DFT results

barium pyrovanadate (No. 2) by r2SCAN -> shear modulus of elasticity 25.1 GPa, E 66.4 GPa, ν 0.32, ρ 4.57 g/cm^3, K 61.3 GPa, Ranganathan–Ostoja-Starzewski anisotropy index 0.98
InHfNbO6 (P-31c) by r2SCAN -> ab-plane hole mass 7.7 m_e, c-axis hole effective mass 1.2 m_e
Rb$_{2}$NiS$_{2}$ (No. 71) by r²SCAN+rVV10 shifted to the HSE06 gap -> index of refraction along a at a wavelength of 589 nm 2.53, n$_{b}$(589 nm) 2.18, refractive index at 589 nm for light polarized along c 1.96
SmRh2Ge2 (I4/mmm) by r2SCAN -> electron occupation of the 4p subshell per germanium atom 2.8, Ge 4p-band center vs. E$_{F}$ (occupied states) -3.86 eV